Ni(iPr-dad) adsorbed on Ni/Si-terminated NiSi(111), iPr-dad: 1,4-diisopropyl-1,4-diazabutadiene by rev-vdW-DF2 -> minimum adsorbate–surface Ni–Si distance 2.22 Å, shortest Ni_ads–Ni_surf distance 2.55 Å, minimum adsorbate–surface N–Si distance 1.82 Å, max. C-C bond length (adsorbate) 1.53 Å, longest C-N bond length in the adsorbate 1.51 Å, Ni–C bond length in the adsorbate 2.12 Å
Ni(CH3N(CH3)CHCH(CH3)O) adsorbed at the (111) face of NiSi2 with Si termination by rev-vdW-DF2 -> minimum adsorbate–surface Ni–Si distance 2.24 Å, shortest Ni_ads–Ni_surf distance 2.57 Å, minimum adsorbate–surface O–Si distance 1.69 Å, minimum adsorbate–surface C–Si distance 1.97 Å, max. C-C bond length (adsorbate) 1.55 Å, C–O bond length in the adsorbate 1.44 Å
Ni(CH3NC(CH3)NCH2)(Me-amd) adsorbed on Ni-terminated δ-Ni2Si(100) (axes b < a < c), Me-amd: N,N'-dimethylacetamidinate by rev-vdW-DF2 -> minimum adsorbate–surface Ni–Si distance 2.19 Å, shortest Ni_ads–Ni_surf distance 2.50 Å, minimum adsorbate–surface C–Ni distance 1.99 Å, minimum adsorbate–surface N–Si distance 1.85 Å, minimum adsorbate–surface N–Ni distance 1.91 Å, longest Ni-N bond length in the adsorbate 2.19 Å